Formula; Case; Method; Remark; Result
free-standing (100) slab of tetragonal (P42/nmc) Hf0.5Zr0.5O2 with 8 cation layers; indexed on a 3.6 × 3.6 × 5.2 Å cell, Hf and Zr in alternate planes, with 1 × (O replaced by NH) on each face per 37 Å² cell; HSE06 on r2SCAN+rVV10 geometries; "not checked against measurements; it may have no barrier to the lower form; only metastable"; "surface energy (mean of both faces, relative to the crystal and free NH3 and H2O at 0 K) 1.87 J/m2; energy relative to the bulk monoclinic (P21/c) phase and free NH3 and H2O at 0 K 664.3 meV per cation"
unsupported 4-cation-layer (011) slab cleaved from ferroelectric o-ZrO2 (Pca21); polar axis c, with 3 H2O taken up on each face and 1 × (H⁺ taken off on the positive face and H⁺ added on the negative face) per 38 Å² cell; HSE06 on r2SCAN+rVV10 geometries; not checked against measurements; "surface energy (mean of both faces, relative to the crystal and free H2O at 0 K) -0.09 J/m2; energy relative to the bulk monoclinic (P21/c) phase and free H2O at 0 K 7.2 meV per cation"